PBEsol on r2SCAN geometries run on TaSi2 in P6222, vacancy-assisted Ag migration, on Ta's site, paired with a vacancy of Ta (remark: not checked against measurements) finished: vacancy–solute binding energy, positive for attraction = 0.15 eV
PBEsol ΔSCF on r2SCAN+rVV10 geometries run on bare, unpassivated (-111) surface of the monoclinic polymorph of HfO2, surface O atom (bonded to H and 2 Hf; 0.1 Å above the adsorbate-free surface's top heavy atom) beside reacted HCOOH (split into CHO2 (on Hf) and H (on O)), coverage 0.76 per nm² (remark: its lab check passed, but had no case like this; other products may be lower) finished: E_B(O 1s) (adsorbate-free surface E_vac = 0, calibrated to one experimental line) = 537.12 eV, O 1s BE shift from the substrate signal = 1.46 eV
PBEsol (partly with r2SCAN force constants) + T-matrix and Boltzmann transport run on zinc-blende Ge0.5Si0.5 in F-43m, Se-on-Ge substitution, ordered model, charge +1, 1 unpaired electron, no free-carrier scattering, 1e20 defects/cm³ (remark: the same calculation in r2SCAN missed its lab check on dopants that give free carriers; leaves out scattering by the defect's spin or reorientation; from a small supercell, whose images affect the defect strongly; the real, disordered material conducts heat much less well) finished: 300 K lattice thermal conductivity with phonon MFPs boundary-limited to 20 nm = 7.66 W/(m·K), 300 K lattice thermal conductivity with phonon MFPs boundary-limited to 100 nm = 15.7 W/(m·K), 300 K lattice thermal conductivity with phonon MFPs boundary-limited to 1000 nm = 27.1 W/(m·K)
scalar-relativistic r2SCAN run on isolated neutral Be–Cl diatomic system, lowest electronic state found, relative to the separate atoms (remark: not checked against measurements) finished: V(r = 0.3 Å) = 769.4 eV, V(r = 0.35 Å) = 540.7 eV, V(r = 0.4 Å) = 387.8 eV, V(r = 0.45 Å) = 284.2 eV, V(r = 0.5 Å) = 213.2 eV, V(r = 0.6 Å) = 129.1 eV
HSE06 (relaxed in HSE06) run on F on O's site in amorphous InGaZnO4 of low density (5.24 g/cm³), at an O site originally bonded to Ga at 1.81 Å, Ga at 1.85 Å, Zn at 2.01 Å (remark: a learned potential made the glass; not checked against measurements; one site in one model; may include the glass's own relaxation; the ion has left its site, so it's more like an interstitial near a neutral vacancy) finished: (-1/+1) defect level below the bottom of the conduction band = -0.53 eV
r2SCAN+rVV10 on rescaled rev-vdW-DF2 geometries run on O_Ni in NiAl(110) (Al/Ni-terminated, site depth 4.2 Å), O relaxes off the site (remark: the same calculation in rev-vdW-DF2 missed its lab check on pure metals) finished: E_sub (O vs. H2O(g) − H2(g), Ni vs. FM solid Ni) = 1.25 eV
r2SCAN+rVV10 run on Si(110) slab with H atoms on the remaining surface sites, band of the scissor of SiH2 bonded to Ge and Si (one mode per cell) at the reacting site after the step Si2H6(g) → Si2H5* + H* (at two bonded surface atoms (bare Ge and bare Ge)), 1.3 nm² cell (remark: not checked against measurements; this method's intensities are noisy on Si and Ge, and weak ones by twofold or more; the product may have lower forms) finished: IR intensity per cell with the field normal to the surface = 8.3 km/mol
HISS run on near-interface O vacancy in HfO2/Si(001), 3.8 Å into the amorphous HfO2 from interface 1, the upper (001) face of Si against HfO2, at a site bonded to 4 Hf (remark: one site in one model; one charge is only metastable; the same calculation in HSE06 missed its lab check) finished: (+1/0) charge transition level above the Si VBM = 2.12 eV
r²SCAN run on polar orthorhombic (space group No. 29, Pca2_1) ZrO2 containing V on 12.5% of cation sites and compensating cation-site vacancies on 3.12% of cation sites, stress-free, one quasi-random Zr27V4O64 cell, single domain, axis 1 the long one and 3 along the polarization as counted from fluorite (remark: not checked against measurements) finished: d33,f of a substrate-clamped film along the c axis = -4.30 pm/V
ωB97X-D3(BJ) run on gaseous InEt2Cl, name: chlorodiethylindium finished: Hirshfeld charge of the indium atom = 0.60 e, Hirshfeld partial charge of each Et group = -0.13 e, Hirshfeld charge of the chlorine atom = -0.33 e
r2SCAN-D4//ωB97X-D3(BJ) run on gas-phase reaction Ti(N(CH3)2)4 + cyclo[NHSiH2NHSiH2] → Ti(cyclo[NSiH2NHSiH2])(N(CH3)2)3 + HN(CH3)2, second reactant: a molecular model of a silazane ring of two Si; surface modeled: silicon nitride (remark: not checked against measurements; a structure keeps a stray imaginary mode) finished: H(TS) − H(separated reactants) at 298 K on the singlet (S = 0) surface = 22.6 kJ/mol
RPBE-D3//r2SCAN+rVV10 run on SiMe3F adsorbed on bare α-Al2O3(0001), coverage 0.73 per nm², reacted: split into SiC2H6F (on Al and O) and CH3 (on Al), 1 Si-C bond opened (remark: not checked against measurements; other products may be lower) finished: reactive adsorption energy from the gas (negative if exothermic) = -1.43 eV
HSE06 run on wurtzite ZnO in P63mc, vacancy of Zn next to interstitial H, charge 0, spin 1/2, about C1 symmetry, nucleus: H with 1 O at 0.98 Å, part of the defect, 2.83 Å from the atom with the most spin finished: ¹H A-tensor principal component of least magnitude = -3.00 MHz, intermediate-magnitude principal value of the ¹H hyperfine tensor = -3.27 MHz, ¹H HFC A_zz (principal value of largest magnitude) = 6.54 MHz
r²SCAN run on vacancy-compensated antipolar Pbca-ZrO2 (6.25 cation% Ga, 6.25 cation% Sc, 3.12% of O sites vacant), stress-free, one quasi-random Zr28Ga2Sc2O62 cell (remark: not checked against measurements; the polar phase is strongly distorted) finished: ΔE relative to the polar Pca2_1 phase = 4.9 meV per formula unit
r2SCAN+rVV10 on rescaled rev-vdW-DF2 geometries run on layer of atomic O on the Al/Co-terminated CoAl(110) surface, 10.3 O atoms/nm² (remark: the same calculation in rev-vdW-DF2 missed its lab check on pure metals; the slab may have a lower magnetic state; magnetic, but relaxed without spin) finished: mean adsorption energy per O atom (O taken from gaseous H2O minus H2, negative if exothermic) = -1.05 eV
rev-vdW-DF2//r2SCAN+rVV10 run on previously adsorbate-free (110) face of GaAs loaded with 2.2 HF per square nanometer, removal of one surface atom as GaF(g), 1.35 nm² cell (remark: not checked against measurements; an upper bound) finished: lowest-energy removal cost among the sites examined, any ligands taken off the surface = 2.02 eV
harmonic transition-state theory on r2SCAN+rVV10//rev-vdW-DF2 run on Mo(110) surface reaction step MoF6(s) + BH2(s) → MoF5(s) + BH2F(s), with (s) denoting an adsorbed surface species (remark: the same calculation in rev-vdW-DF2 missed its lab check on barriers; an adsorbed state has a lower form, perhaps behind a barrier; the path may rise further; a lower minimum lies just before the saddle; only an estimate, as no saddle converged; further bonds break past the saddle) finished: log10 of the forward rate constant in s⁻¹ at 200 °C, per site at unit coverages = 11.4, log10 of the forward rate constant in s⁻¹ at 300 °C, per site at unit coverages = 11.6, log10 of the forward rate constant in s⁻¹ at 400 °C, per site at unit coverages = 11.8
r2SCAN with HSE06 band edges run on ordered Ge0.25Si0.75 in P-4m2, I-on-Ge substitution, an ordered alloy (remark: a charge may not be stable; this method missed its lab check) finished: highest thermodynamically stable charge state = 2 e
PBEsol run on hexagonal La2O3 in P-3m1, Ru migration by the interstitial mechanism, path: the lowest for long-range travel within one plane, charge +1 (remark: not checked against measurements) finished: migration barrier = 2.21 eV, migration volume (positive if pressure raises the barrier) = 15.8 Å³
HSE06 on r2SCAN geometries run on Ta2N in P-31m, vacancy-assisted Cu migration, on Ta's site, paired with a vacancy of Ta (remark: not checked against measurements; a hybrid on so coarse a k-mesh is unreliable in a metal; activation energies built on it missed their lab check) finished: in-plane migration barrier, (001) plane = 3.47 eV
scalar-relativistic Hartree-Fock run on isolated neutral Ga–Kr diatomic system, lowest electronic state found, relative to the separate atoms (remark: not checked against measurements) finished: V(r = 1.2 Å) = 60.21 eV, V(r = 1.3 Å) = 41.67 eV, V(r = 1.4 Å) = 29.06 eV, V(r = 1.5 Å) = 20.42 eV, V(r = 1.6 Å) = 14.48 eV, V(r = 1.8 Å) = 7.529 eV
HSE06-D3(BJ)//r2SCAN+rVV10 run on clean Si(001)-2×1, strained by −3.0% in its plane, with its top layer of As, reaction 2 As (top layer) → As2(g) + a dimer vacancy (desorption of a group V dimer) at the two atoms of one dimer (bare As and bare As), 2.22 nm² cell (remark: not checked against measurements; for the first to leave a perfect terrace) finished: energy of reaction to the separated products = 6.56 eV
r²SCAN run on rough (110) surface of CsCl-type OsAl with 0.5 ML of self-adatoms on random lattice sites, mean of 2 samples, 102 Å² surface cell (remark: not checked against measurements; the bare face reconstructs in this cell) finished: k∥-conserving fraction of electron reflection = 0.41, share of reflected electrons that change band = 0.45
harmonic transition-state theory on RPBE//rev-vdW-DF2 run on reaction N2* → 2 N* on Si-terminated HfSi(210) (axes b < c < a) finished: log10 of the rate constant of the forward reaction in s⁻¹ at 200 °C = -1.4, log10 of the rate constant of the forward reaction in s⁻¹ at 300 °C = 0.8, log10 of the rate constant of the forward reaction in s⁻¹ at 400 °C = 2.4, log10 of the reverse rate constant in s⁻¹ at 300 °C, per site at unit coverages = -9.5, common logarithm of the reaction probability per molecule striking the surface from the gas at 300 °C = -11.4
RPBE ΔSCF on r2SCAN+rVV10 geometries run on clean Ir(111), surface Ir atom (bonded to H and 9 Ir, and to B of the adsorbate; 0.1 Å above the adsorbate-free surface's top heavy atom; one of 2 alike) beside reacted BH3 (split into BH (on Ir) and 2 × H (on Ir)), coverage 0.98 per nm² (remark: its lab check passed, but had no case like this; other products may be lower) finished: BE(Ir 4f7/2) relative to the Fermi edge with single-line experimental calibration = 60.73 eV, Ir 4f7/2 BE shift from the substrate signal = -0.08 eV
ωB97M-V//ωB97X-D3(BJ) run on gaseous P2, name: diphosphorus finished: vertical ionisation energy (VIE) = 10.38 eV
ωB97M-V//ωB97X-D3(BJ) run on loss of H⁻ from the loosely bound NHCl2⁻ complex to give NCl2 in the gas phase (remark: not checked against measurements) finished: dissociation energy at 0 K = 4.88 eV
rev-vdW-DF2//r2SCAN+rVV10 run on HfCl4/Ge(100)-(2×1)-Cl (one Cl bonded to each dimer atom), coverage 0.78 per nm², intact (remark: not checked against measurements) finished: adsorption energy (negative if bound) = -0.25 eV
transition-state theory on optB88-vdW//r2SCAN+rVV10 run on amorphous Si3N4 with 4.3×10¹⁴ cm⁻² NH2 and 4.3×10¹⁴ cm⁻² NH, (cyclopentadienyl)trimethoxohafnium adsorbed on a full inhibitor layer of acetylacetone (enol) (bound by Hacac + NH2* → C5H7O2* + NH3; 3.4 per nm²), 1.16 nm² cell (remark: not checked against measurements; one patch of a glass that a learned potential made; the slab has a lower form; with estimated vibrations) finished: Arrhenius activation energy for molecular desorption (250 °C) = 0.99 eV, 150 °C rate constant for desorption as the intact molecule, as log10(k/s⁻¹) = 6.5, 250 °C rate constant for desorption as the intact molecule, as log10(k/s⁻¹) = 8.8, 350 °C rate constant for desorption as the intact molecule, as log10(k/s⁻¹) = 10.3
a collision-limit estimate on ωB97M-V//PBE0-D3(BJ) run on gas-phase reaction ReCp(CO)2(N2) → ReCp(CO)(N2) + CO (remark: not checked against measurements; a ground state's spin is unsure) finished: upper limit of log10 k∞ (k∞ in s⁻¹) at 200 °C = -11.5, upper limit of log10 k∞ (k∞ in s⁻¹) at 300 °C = -6.3, upper limit of log10 k∞ (k∞ in s⁻¹) at 400 °C = -2.6
HSE06 on r2SCAN geometries run on amorphous form of Ga2O3, O atom (bonded to 3 Ga; 3.46 Å from the defect) at interstitial H (charge -1; as a hydroxyl; nearest metals Ga at 2.5 Å, Ga at 2.5 Å, Ga at 2.8 Å, Ga at 3.0 Å and Ga at 3.0 Å) (remark: such values missed their lab check; a learned potential made the glass; metals trap two of the electrons, and in HSE06 such forms are almost never as stable as charge +1; includes a lasting rearrangement of the glass) finished: C_Q(¹⁷O) = 5.60 MHz
r²SCAN run on wz-Al0.75Sc0.25N with Zr and compensating vacancies on 6.25% and 2.08% of the cation lattice sites, respectively, (0001) film at -1% biaxial strain, one quasi-random Al32Sc12Zr3N48 cell, single domain (remark: the same calculation in r2SCAN+rVV10 missed its lab check) finished: piezoelectric strain coefficient d33,f of a clamped thin film, normal to the film plane = 10.58 pm/V